Calculated properties

Task: estimate the r²SCAN+rVV10 result for C8H12Br2O4 in P21/c.
Answer: ⟨V_Bader⟩(C) 7.5 Å3, ⟨V_Bader⟩(H) 6.3 Å3, ⟨V_Bader⟩(O) 15.9 Å3 and ⟨V_Bader⟩(Br) 34.5 Å3

Q: What does r²SCAN give for Ca3Pt4Ga4 in I-43m?
A: The N(E_F) is 0.27 per eV per atom.

Q: What does r²SCAN give for Np2Sb in P63/mmc?
A: The formation enthalpy is -0.4 eV atom⁻¹.

Task: estimate the r²SCAN+rVV10 result for AuCu2Rb2Br6 in C2/m.
Answer: average QTAIM charge of Rb 0.86 e, average QTAIM charge of Cu 0.52 e, average QTAIM charge of Au 0.38 e and average QTAIM charge of Br -0.53 e